1. NiHCl on the Al-terminated (100) surface of NiAl: rev-vdW-DF2 adsorbate net charge from Bader charge analysis -2.40 e, ΔΦ upon adsorption (1 adsorbate per 1.0 nm²) 0.38 eV, highest adsorbate normal-mode frequency (harmonic approximation) 1377 cm^-1
2. OH-terminated α-cristobalite SiO2(101) with 4.9 single Si-OH groups per nm², band of the antisymmetric Hf-Cl stretch of Cl bonded to Hf (one mode per cell) at the reacting site after the step Ga-O-H* + HfCl4 → Ga-O-HfCl3* + HCl (earlier: GaMe3 binds at O-H and loses Me as CH4, then H2O replaces the grafted group's Me with OH, releasing CH4 (twice)), 1.6 nm² supercell: rev-vdW-DF2 (remark: such values missed their lab check in r2SCAN+rVV10; the product may have lower forms; less sure, as it couples to atoms that were held) harmonic frequency 352 cm^-1
3. Rh(Me-amd)(CO)2 adsorbed on Rh(111) precovered with 11.4 Al per nm², 1.57 nm² cell, Me-amd: N,N'-dimethylacetamidinate: r²SCAN+rVV10//rev-vdW-DF2 (remark: the same calculation in rev-vdW-DF2 missed its lab check on clean surfaces; the surface itself rearranges; the layer rearranges into a higher form than its reference, and a lower one may exist; an adsorbed state may be short-lived; it may split as it lands; the layer has a lower arrangement that the search missed; the search may have missed a lower arrangement of the layer; the slab's lower magnetic state isn't used) energy of adsorption (negative = exothermic) -4.30 eV
4. MoOCl3* → MoCl3* + O* on Mo(110) precovered with 10.7 H/nm², 1.12 nm² surface supercell: harmonic transition-state theory on optB88-vdW//rev-vdW-DF2 (remark: the same calculation in rev-vdW-DF2 missed its lab check on clean surfaces' barriers; may be too fast, as any rise to the separated fragments isn't counted) log10 of the reactive sticking probability at 300 °C, assuming no blocking by the layer 0.0
5. amorphous mixed oxide of indium, gallium and zinc in the atomic proportions 2:3:1, O atom (bonded to 3 In and 1 Zn; 2.65 Å from the defect) at an O vacancy holding one H (charge -1; as H on metal; the missing O was bonded to 3 In and 1 Ga; nearest metals Ga at 2.0 Å, In at 2.3 Å, In at 2.3 Å, In at 2.4 Å and Ga at 2.8 Å): HSE06 on r²SCAN geometries (remark: such values missed their lab check; a learned potential made the glass; it may ionize in a larger cell; metals trap two of the electrons, and in HSE06 such forms are almost never as stable as charge +1; includes a lasting rearrangement of the glass) nuclear quadrupole coupling constant C_Q of ¹⁷O -4.18 MHz
6. Si, substitutional In impurity next to a substitutional Pt impurity (InSi–PtSi), spin-polarized, total moment 1 μB at charge state 0 and 0 μB at charge state -1: DFT (r2SCAN) (remark: such values missed their lab check) emission FWHM at 0 K for hole capture in charge state -1 0.09 eV
7. trisilylamine adsorbed on fluorinated bixbyite Y2O3(111), with 3.1 bridging F per nm², associative (non-dissociative) adsorption at 0.52 nm⁻²: r²SCAN+rVV10 (remark: not checked against measurements) adsorption energy, defined as E(adsorbate/surface) − E(surface) − E(free adsorbate) -1.54 eV
8. Al1 Sc1 [Pm-3m], Ti diffusing by the vacancy mechanism, at a Sc lattice site with a paired Sc vacancy, rich limits bounded by the pure elements or by spontaneously forming vacancies, no competing compounds included: PBEsol on r²SCAN geometries (remark: the same calculation in r2SCAN missed its lab check; the whole cell distorts, so it may depend on the cell's size; diffusion in real samples may be far faster) Ea for diffusion, equilibrium cv, Sc-rich 3.00 eV, Ea for diffusion, equilibrium cv, Al-rich 2.06 eV
9. inward diffusion of O at the Co/Si-terminated CoSi(100) surface, the most weakly bound atom of an adsorbed layer of 5.1 O atoms/nm² (4 per cell), with the others left on the surface, from its most stable site on the surface to that up to 2.15 Å deep: RPBE on rescaled rev-vdW-DF2 geometries (remark: not checked against measurements; the saddle leads to a state with another adatom moved) zero-point-exclusive overall barrier height 1.89 eV
10. amorphous mixed oxide of indium, gallium and zinc in the atomic proportions 3:2:1, Zn atom (bonded to 4 O; 2.91 Å from the defect) at interstitial H (charge +1; as a hydroxyl; nearest metals Ga at 2.4 Å, Zn at 2.5 Å, Ga at 2.8 Å, Zn at 2.9 Å and Ga at 3.1 Å): DFT (r2SCAN) (remark: such values missed their lab check; a learned potential made the glass) C_Q (e²qQ/h) of ⁶⁷Zn -21.9 MHz, quadrupolar asymmetry parameter ηQ 0.38
11. gas-phase dissociative ionization e⁻ + WCl5(OSiMe3) → WCl4(OSiMe3)⁺ + Cl + 2 e⁻: ωB97M-V//ωB97X-D3(BJ) (remark: not checked against measurements) thermodynamic energy threshold E_thr at 0 K 9.99 eV
12. the reaction AlH3Cl* → AlH3* + Cl* on Al/Cu-terminated η2-CuAl(001) (axes b < c < a): harmonic transition-state theory on RPBE//rev-vdW-DF2 (remark: an earlier saddle may be higher) log10(kf/s⁻¹) at 200 °C 7.9, log10(kf/s⁻¹) at 300 °C 8.8, log10(kf/s⁻¹) at 400 °C 9.3, log10 of the reverse rate constant in s⁻¹ at 300 °C, per site at unit coverages 9.6
13. one adsorbed bismuth atom at a step with a triangular microfacet (B type) on the (111) surface of platinum: r²SCAN+rVV10 (remark: this method missed its lab check on barriers; the slab's magnetism may be an artefact) upper-terrace diffusion barrier (hopping) 0.274 eV, migration barrier along the step bottom, by hopping 0.593 eV, step-down diffusion barrier via the hopping mechanism, relative to the upper-edge site 0.592 eV, Schwoebel barrier for hopping over the step edge (descent saddle less terrace saddle) 0.401 eV, step-descent barrier by exchange, from the upper step edge 0.677 eV, ESB for descent by exchange (descent transition state relative to terrace transition state) 0.487 eV
14. BAs (F-43m) with Mg on 3.12% of the B sites (1.1×10²¹ cm⁻³), periodic array of neutral dopants, at the undoped r2SCAN lattice, no spin-orbit coupling: HSE06 on r²SCAN geometries (remark: this method missed its lab check; the mass is rough, as the band is strongly mixed) hole optical mass 0.400 m₀, unscreened plasma frequency 1.98 eV
15. dissociation of adsorbed RhF6 into adsorbed RhF5 and adsorbed F on Si-terminated MnP-type RhSi(011) (axes b < a < c) precovered with 12.6 Si atoms/nm², 1.58 nm² surface supercell: RPBE//rev-vdW-DF2 (remark: the surface itself rearranges; the layer rearranges into a higher form than its reference, and a lower one may exist; an adsorbed state may be short-lived; it may split as it lands; the search may have missed a lower arrangement of the layer; no saddle was found on the path; further bonds break past the saddle) energy barrier of the proposed pathway from the adsorbed reactant 0.01 eV
16. α-AlF3(01-12) at the hexacoordinated surface site, reaction Al* + 3 F* + 3 Htfac(g) → Al vacancy + Al(tfac)3(g) + 3 HF(g) (tfac = trifluoroacetylacetonate) at a top Al atom (originally bonded to 6 F), surface unit cell of 1.92 nm²: HSE06-D3(BJ)//r²SCAN+rVV10 (remark: r2SCAN+rVV10 missed its lab check on which materials etch) ΔE_rxn per atom removed (overall reaction) 4.00 eV